Calculated properties

4H-SiC (space group P6₃mc) in which Mg replaces 6.25% of the Si atoms (3.0×10²¹ cm⁻³) (periodic supercell, dopant charge state q = 0, k site next to 4 C, undoped r2SCAN cell parameters, site point group 3m, SOC not included) was studied in DFT (r2SCAN) (remark: not checked against measurements; another form is close in energy, and other methods may prefer it), where its doping-induced shift of the lowest sublevel of the split Ec (minority spin, ↓) equals -0.006 eV, its spectral weight of the lowest component of the split conduction band minimum in the minority-spin channel equals 60 %, its dopant-induced shift ΔE of the second-lowest sublevel of the minority-spin conduction-band edge equals 0.349 eV and its minority-spin spectral weight of the second-lowest level of the split conduction band edge equals 30 %.
the thermal Ru(cymene)(chd)/O3/H2 ALD process for Ru on Ru(10-15) (doses: 10 Pa for 2 s then 100 Pa for 10 s then 100 Pa for 10 s, with 5 s purges, chd: 1,3-cyclohexadiene, cymene: p-cymene) was studied in a mean-field microkinetic model on optB88-vdW//rev-vdW-DF2 (worse than guessing on published processes) (remark: this model missed its lab check; every site acts as a step edge in the model; the precursor already loosens a ligand as it lands; the model has no sink for the precursor's carbon, so any that stays limits growth; no sign that the precursor is stable; the window has gaps; near this end, growth that counts as self-limited may still rise with the dose), where its T_max of the ALD window (temperature scan from 50 to 400 °C) equals 400 °C.
Within r2SCAN with half a core hole, an O atom (neighbours Ga at 1.87 Å (which has 4 O), Zn at 1.96 Å (4 O), Zn at 2.03 Å (4 O), Zn at 2.04 Å (4 O)) in In-Ga-Zn oxide (amorphous, 1:3:6 metal atomic ratio) (defect-free, melt-quenched sample 7, broadened by 1 eV, energy scale aligned to the experimental peak of ZnO) (remark: not checked against measurements; a learned potential made the glass) is found to have a peak absorption cross section at the oxygen K edge (1st peak out of 3) of 1.39 Mb, an O K-edge XANES peak height (absolute cross section, 2nd of 3 peaks) of 0.63 Mb and an oxygen K-edge X-ray absorption cross section at peak 3 of 3 of 0.49 Mb.
Within harmonic transition-state theory on optB88-vdW//rev-vdW-DF2, the reaction Co(CH3CH(CH2)CH3)(tmeda)Cl* + H* → Co(tmeda)Cl* + CH3CH(CH3)CH3* on Al/Co-terminated CoAl(110) (tmeda: tetramethylethylenediamine) (remark: the same calculation in rev-vdW-DF2 missed its lab check on barriers; the program warned about an electronic state; the barrier may be far too high, as the path may not begin at the reactant's lowest pose; the path may not begin at the reactant's pose) is found to have a log10 of the reverse rate coefficient in s⁻¹ per surface site at 300 °C, for unit coverages of the reacting species of 0.7.
Within DFT (r2SCAN), an O atom (bonded to 2 Ga and 1 Zn; 3.94 Å from the defect) at interstitial H (charge -1; as a hydroxyl; nearest metals Ga at 2.4 Å, Ga at 2.5 Å, Ga at 2.5 Å, Ga at 2.7 Å and Ga at 2.9 Å) in amorphous Ga-Zn oxide (Ga:Zn = 5:1) (remark: not checked against measurements; a learned potential made the glass; metals trap two of the electrons; includes a lasting rearrangement of the glass; without the cell's charged background, about 0.2 eV higher per unit of positive charge; with the core hole its sign may differ) is found to have a ΔEB(O 1s, initial state) with respect to the pristine-film O average of -0.38 eV and a ΔEB(O 1s, initial state) with respect to the same site in the defect-free cell of -0.09 eV.
Within optB86b-vdW on r2SCAN geometries, vacancy-mediated migration of Sb in NbB2 (P6/mmm) (occupying the Nb lattice site, associated with a missing Nb atom) (remark: not checked against measurements) is found to have a vacancy–solute binding energy, positive for attraction of 0.44 eV.
An O atom (bonded to 3 In and 1 Ga; 2.83 Å from the defect) at an O vacancy holding one H (charge -1; as H on metal; the missing O was bonded to 2 In, 1 Ga and 1 Zn; nearest metals In at 2.0 Å, In at 2.2 Å, Zn at 2.5 Å, Ga at 3.0 Å and Zn at 3.1 Å) in In-Ga-Zn oxide (amorphous, 2:1:3 metal atomic ratio) was studied in LAK on r2SCAN geometries (remark: such values missed their lab check; a learned potential made the glass; metals trap two of the electrons, and in HSE06 such forms are almost never as stable as charge +1; the sign means little, as η is near 1), where its C_Q(¹⁷O) equals 3.00 MHz.
An H atom (neighbours Zn at 1.67 Å (which has 4 O), In at 1.86 Å (5 O); nearest O at 2.49 and 2.67 Å) at interstitial H (charge -1; as H on metal; nearest metals Zn at 1.7 Å, In at 1.9 Å, In at 2.7 Å, In at 3.1 Å and In at 3.2 Å) in a-InZnO (In:Zn = 2:1) was studied in DFT (r2SCAN) (remark: such values missed their lab check, which had only other elements; a learned potential made the glass; usually not the lowest form at this charge), where its C_Q(²H) equals 0.065 MHz and its electric-field-gradient (EFG) asymmetry η equals 0.29.